Calculated properties

Task: estimate the HSE06 hybrid DFT result for Te substituting for Sb (site 4 of 4) in CdIn4Sb4S (Cm) (1 in 12).
Answer: computed energy separation between the highest filled and lowest empty states 0.000 eV

Task: estimate the r2SCAN+D4 result for a bismuth-for-tellurium substitution (Bi_Te) (site 1 of 3) in Cd7S3SeTe3 (Cm, monoclinic) (1 in every 9 substituted) (remark: doubtful: the moment doesn't fit the electron count, so bands are partly filled on this k-mesh).
Answer: computed energy separation between the highest filled and lowest empty states 0.000 eV

Task: estimate the DFT-LDA result for a neutral In-on-P antisite (next to 1 Ga and 3 In) in In7GaP4As4 (Pmm2) (32-atom cell).
Answer: computed energy separation between the highest filled and lowest empty states 0.000 eV

Task: estimate the SOGGA result for CdHg2Te3 (Pm, monoclinic).
Answer: computed energy separation between the highest filled and lowest empty states 0.000 eV

Q: What does DSH give for a neutral tantalum-site vacancy (V_Ta) in strontium metatantalate (P4/mmm, tetragonal) (supercell of 36 atoms)?
A: The computed energy separation between the highest filled and lowest empty states is 4.074 eV, the net magnetic moment of the simulation cell (spin only) is 1 μB and the largest local magnetic moment (spin contribution) is 0.340 μB.

Q: What does GFN1-xTB (tight binding) give for a gallium-for-germanium substitution (Ga_Ge) (site 4 of 6) in ordered Ge0.75Si0.25 (P21/m, monoclinic) (1 in every 24 substituted)?
A: The computed energy separation between the highest filled and lowest empty states is 0.000 eV.

Q: What does DFT-LDA give for a rhodium-for-tungsten substitution (Rh_W) in 2H-tungsten diselenide (12.5% Rh substitution)?
A: The computed energy separation between the highest filled and lowest empty states is 0.000 eV.

Task: estimate the r2SCAN meta-GGA result for a germanium-for-gallium substitution (Ge_Ga) in KGaPo2 (I4/mcm, tetragonal) (1 in every 8 substituted).
Answer: computed energy separation between the highest filled and lowest empty states 0.000 eV and computed widest gap in the density of states around EF 0.246 eV

Q: What does HSE06 hybrid DFT give for an antimony-for-cadmium substitution (Sb_Cd) (site 2 of 2) in Mg3Cd3Zn2Se8 (P-4, tetragonal) (1 in every 6 substituted)?
A: The computed energy separation between the highest filled and lowest empty states is 0.000 eV.

Q: What does HSE06+D3(BJ) give for laitakarite (Bi4Se3) (R-3m)?
A: The computed energy separation between the highest filled and lowest empty states is 0.000 eV.

Q: What does GGA-PBEsol give for an indium-for-molybdenum substitution (In_Mo) in Chevrel-phase Mo3S4 (1 in every 12 substituted)?
A: The computed energy separation between the highest filled and lowest empty states is 0.000 eV.

Q: What does r2SCAN+D3(BJ) give for a silver-for-mercury substitution (Ag_Hg) (site 4 of 7) in CdHg7S4Se4 (Pm, monoclinic) (1 in every 14 substituted)?
A: The computed energy separation between the highest filled and lowest empty states is 0.000 eV.

Task: estimate the DFT-LDA result for a rhenium-for-indium substitution (Re_In) in chalcopyrite copper indium diselenide (1 in every 8 substituted).
Answer: computed energy separation between the highest filled and lowest empty states 0.000 eV

Task: estimate the HSE06 hybrid DFT result for an indium-for-palladium substitution (In_Pd) in Ba5Pd2Sn (Fmmm, orthorhombic) (1 in every 8 substituted).
Answer: computed energy separation between the highest filled and lowest empty states 0.000 eV

Q: What does HSE06 hybrid DFT give for a neutral lithium interstitial (Li_i) in Sr2Au2PAs (P-6m2, hexagonal) (supercell of 24 atoms)?
A: The computed energy separation between the highest filled and lowest empty states is 0.000 eV.

Q: What does DFT-LDA give for a neutral hydrogen interstitial (H_i) in ordered Sn0.1Ge0.3Si0.6 (I-4m2, tetragonal) (supercell of 30 atoms)?
A: The computed energy separation between the highest filled and lowest empty states is 0.000 eV.